Calculated properties

Within r²SCAN, CaScPt2Zn in I-4m2, No. 119 is found to have an interband ε_2 averaged over 800–2500 nm of 25.

MgHgS2 in R3m was studied in r²SCAN shifted to the HSE06 gap, where its RI (long-wavelength limit) equals 2.36, its electronic dielectric constant equals 5.56, its n(589 nm) equals 2.61, its double refraction at long wavelengths equals 0.028, its birefringence (λ = 589 nm) equals 0.016 and its E_onset (direct absorption, α = 1/μm) equals 1.72 eV.